DFT results

DFT (PBEsol) gives the band of the O-H stretch of OH bonded to Hf and Si (one mode per cell) at the reacting site after the step Hf-O-H* + Ti(OMe)4 → Hf-O-Ti(OMe)3* + MeOH (earlier: HfCl4 binds at O-H and loses Cl as HCl, then H2O replaces the grafted group's Cl with OH, releasing HCl (three times)) on alpha-cristobalite SiO2 (101) surface carrying 4.9 × 10¹⁴ single silanols/cm² (computational cell 1.6 nm² in area) (remark: not checked against measurements; the product may have lower forms; rough, from few k-points) a total in-plane IR intensity per cell (both components added) of 160 km/mol.